| Compound | Space group | Theory | Result |
|---|---|---|---|
| Zr-Ni-Al compound Zr2NiAl | P-1 | DFT (r2SCAN) | quadrupole coupling size (Al) 5.59 MHz; highest NQR line (Al) 1.68 MHz |
| magnesium palladium arsenide MgPd6As4 | P-6m2 | DFT (r2SCAN) | permittivity at 633 nm (ε1) -4.9; permittivity at 633 nm (ε2) 16 |
| lithium cerium uranium selenide Li3Ce2USe6 | C2/m | DFT (r2SCAN) | electron mass (along a) 0.56 m_e; electron mass (along b) 0.56 m_e; electron mass (normal to the ab plane) 0.61 m_e |
| CaMg2Ag3 | P4/mmm | DFT (r2SCAN) | unscreened plasma energy of free electrons 6.64 eV; least unscreened plasma energy over polarisations 5.63 eV; lowest plasmon 8.32 eV; plasmonic quality −ε1/ε2 at 633 nm 1.8; sunlight absorbed by an opaque piece 17 %; daylight through a 10 nm film 36 % |